Crystal	Space group	System	Functional	Remark	Result
AgGaP₂S₆	No. 5	-	r2SCAN and r2SCAN+rVV10	signs depend on the cell's orientation	Pockels coefficient r22 0.72 pm/V; Pockels coefficient r61 -0.44 pm/V; Pockels coefficient r12 -0.39 pm/V; Pockels coefficient r32 0.31 pm/V; Pockels coefficient r41 0.24 pm/V; Pockels coefficient r52 -0.14 pm/V
Ag₂GeSeS₂	No. 36	-	r²SCAN	signs depend on the cell's orientation	SHG coefficient d33 63.0 pm/V; SHG coefficient d31 -38.3 pm/V; SHG coefficient d32 -34.0 pm/V
Ba₂MgZrS₅	No. 36	for T = 300 K	r2SCAN+rVV10	-	κ-weighted median phonon group velocity for transport along the most conductive direction 1.6 km/s; median phonon scattering time for heat-carrying modes in the direction of best heat conduction 6.1 ps
SrCaPb	Pnma	at 300 K	r²SCAN	-	ω at 50% κph accumulation (100 nm grains) 40 cm-1; ω at 90% κph accumulation (100 nm grains) 69 cm-1
rock-salt PbSe	-	-	r2SCAN+rVV10	-	powder d_eff 0.00 pm/V; largest second-harmonic generation d coefficient for all-parallel polarisations 0.00 pm/V
LuCuS₂	No. 156	for T = 600 K	r²SCAN	-	κL along a 2.6 W/(m K); lattice thermal conductivity along the b axis 2.6 W/(m K); lattice thermal conductivity along the c axis 2.0 W/(m K)
Zn₂TeO₅	No. 15	-	HSE	-	electronic contribution to the dielectric constant 3.86; refractive index n 1.97; double refraction 0.060; below-bandgap Fresnel reflectance 0.106; electronic polarizability αe 10.4 Å³ per formula unit
B33 HfNi	Cmcm	-	r²SCAN	-	plasma frequency ωp 3.9 eV; rms Fermi velocity √⟨v_F²⟩ 0.42 ×10⁶ m/s; ω_log 11 meV; ħω̄_2 15 meV; λ⟨ω²⟩ 80 meV²; phonon energy at 50% of the integrated e-ph coupling strength λ 12 meV
Hf₂TiN	No. 71	-	PBEsol + SOC	-	median phonon energy weighted by contribution to the resistivity at 77 K 15 meV
CuRhSnSe₄	No. 74	for T = 300 K	r²SCAN	-	κL along a 4.5 W/(m K); lattice thermal conductivity along the b axis 5.2 W/(m K); lattice thermal conductivity along the c axis 4.7 W/(m K)
beta-PtO₂	No. 58	-	r2SCAN + SOC	The undoped crystal's own electrons and holes change the coefficient by 10 μV/K or more up to 10¹⁸ per cm³ at 600 K and up to 10²⁰ at 900 K, and the second set's often at heavier doping and lower temperature too. Those values, of which some even have their sign reversed, hang on the gap, and on giving electrons and holes the same relaxation time. r2SCAN usually makes a gap too narrow. HSE06 gives these bands a gap of 2.04 eV	intrinsic Seebeck coefficient along the a axis at 600 K 9 uV/K; intrinsic Seebeck coefficient along the a axis at 900 K -51 uV/K; intrinsic b-axis thermopower at 600 K 164 uV/K; intrinsic b-axis thermopower at 900 K -33 uV/K; intrinsic Seebeck coefficient along the c axis at 600 K -232 uV/K; intrinsic Seebeck coefficient along the c axis at 900 K -263 uV/K
melilite-type Sr₂ZnGe₂O₇	-	hole transport	r2SCAN + SOC	The holes are so heavy that they may hop rather than move in bands, which the calculation assumes	thermopower at 600 K for a doping level of 1e+18 cm⁻³ 844 uV/K; thermopower at 600 K for a doping level of 1e+19 cm⁻³ 646 uV/K; thermopower at 600 K for a doping level of 1e+20 cm⁻³ 448 uV/K; thermopower at 600 K for a doping level of 1e+21 cm⁻³ 254 uV/K
Sr₃Fe₂O₄Cl₂	No. 139	-	r2SCAN+U and HSE06	-	vibrational frequency with the highest IR intensity 292 cm-1; highest infrared intensity among the vibrational modes 2591 km/mol; ΣI_IR 5730 km/mol; ωLO,max 601 cm-1
Ba3Ti2MoO9	C2/m	-	r2SCAN+U	-	Ba-projected mean phonon frequency 118 cm-1; Ti-projected mean phonon frequency 281 cm-1; Mo-projected mean phonon frequency 242 cm-1; O-projected mean phonon frequency 383 cm-1
GaCrSe3	Pnma	-	r2SCAN and PBEsol+U	-	vibrational frequency with the highest IR intensity 249 cm-1; highest infrared intensity among the vibrational modes 271 km/mol; ΣI_IR 820 km/mol; ωLO,max 297 cm-1
V₃Zn₂N	No. 213	-	r²SCAN	may be too low, without LO-TO splitting	phonon cut-off frequency ν_max 623 cm-1
Ti₂TeS₆	No. 12	-	r2SCAN and r2SCAN+rVV10	-	ωLO,max 377 cm-1
SrSeO₃	No. 62	-	HSE	-	electronic contribution to the dielectric constant 3.13; refractive index n 1.77; double refraction 0.062; below-bandgap Fresnel reflectance 0.077; electronic polarizability αe 7.60 Å³ per formula unit
YCr₃(BO₃)₄	No. 155	-	r2SCAN+U and HSE06	-	largest longitudinal piezoelectric stress constant 0.64 C/m2; max. longitudinal piezo coefficient d 5.7 pC/N; max. piezo charge constant d (shear mode) 14.3 pC/N; hydrostatic d coefficient magnitude 0.0 pC/N; maximum g33 over all directions 57.3 mV m/N; highest electromechanical coupling constant K² (thickness mode) 1.2 %
PrNi₂B₂C	No. 139	-	r²SCAN	-	a-axis plasma energy 5.0 eV; plasma frequency ωp along c 4.1 eV
BaLa₂ZnO₅	No. 140	hole transport	r2SCAN + SOC	-	thermopower at 900 K for a doping level of 1e+18 cm⁻³ 754 uV/K; thermopower at 900 K for a doping level of 1e+19 cm⁻³ 556 uV/K; thermopower at 900 K for a doping level of 1e+20 cm⁻³ 360 uV/K; thermopower at 900 K for a doping level of 1e+21 cm⁻³ 178 uV/K
Ba₂GeS₄	No. 62	hole transport	r2SCAN + SOC	-	highest power factor normalised by the relaxation time at 300 K 17 ×10¹⁰ W/(m K² s); highest power factor normalised by the relaxation time at 600 K 35 ×10¹⁰ W/(m K² s); highest power factor normalised by the relaxation time at 900 K 44 ×10¹⁰ W/(m K² s)
Ca2PbSi3O9	P-1	at 600 K	r²SCAN	-	upper cut-off frequency enclosing 50% of the integrated spectral thermal conductivity κ(ω) 43 cm-1; upper cut-off frequency enclosing 90% of the integrated spectral thermal conductivity κ(ω) 371 cm-1
Fe₃Ga₄	No. 12	-	r²SCAN	-	vibrational contribution to the free energy at 50 K 32 meV atom⁻¹; vibrational contribution to the free energy at 100 K 29 meV atom⁻¹; vibrational contribution to the free energy at 200 K 12 meV atom⁻¹; vibrational contribution to the free energy at 298 K -17 meV atom⁻¹; vibrational contribution to the free energy at 600 K -146 meV atom⁻¹; vibrational contribution to the free energy at 1000 K -377 meV atom⁻¹